* orthorhombic LaSO [Cmce, no. 64], (110) surface, 10.7-Å-thick slab: DFT-PBE (remark: doubtful: it includes the strain energy of another functional's geometry) surface energy 0.90 J/m²